Compound, Space group, System, Method, Remark, Result
monoclinic HfO2, P21/c, "interstitial Cu, charge -1", r2SCAN meta-GGA, "such values missed their lab check, which had only other elements; the frozen core may make Hf's shifts 10 to 20% too large", "initial-state Hf 4f binding-energy shift from the perfect crystal (one atom 2.5 Å from the defect's centre) -0.70 eV; initial-state Hf 4f binding-energy shift from the perfect crystal (one atom 2.6 Å from the defect's centre, the lower in value of 2 sorts there) -0.55 eV; initial-state Hf 4f binding-energy shift from the perfect crystal (one atom 2.6 Å from the defect's centre, the higher in value of 2 sorts there) -0.09 eV; initial-state Hf 4f binding-energy shift from the perfect crystal (one atom 2.8 Å from the defect's centre, the lower in value of 2 sorts there) -0.44 eV; initial-state Hf 4f binding-energy shift from the perfect crystal (one atom 2.8 Å from the defect's centre, the higher in value of 2 sorts there) -0.10 eV; initial-state Hf 4f binding-energy shift from the perfect crystal (one atom 3.0 Å from the defect's centre) -0.06 eV"
HfZrO4, "Pc, no. 7", "Rh replacing Hf, polar orthorhombic phase, alternating Hf/Zr (001) layers, charge state -1", r2SCAN meta-GGA, "such values missed their lab check, which had only other elements; the frozen core may make Hf's shifts 10 to 20% too large", initial-state Hf 4f binding-energy shift from the perfect crystal (one atom 3.4 Å from the defect's centre) -0.11 eV; initial-state Hf 4f binding-energy shift from the perfect crystal (one atom 3.6 Å from the defect's centre) -0.16 eV; initial-state Hf 4f binding-energy shift from the perfect crystal (one atom 3.8 Å from the defect's centre) -0.37 eV